DFT results

r2SCAN run on tetragonal ScMgSb (P4/nmm, no. 129) finished: ε′(633 nm) = 15, imaginary permittivity ε″ at 633 nm = 12
r2SCAN run on cubic CaRh2Sn (Fm-3m, no. 225) finished: ε′(633 nm) = 4.0, imaginary permittivity ε″ at 633 nm = 12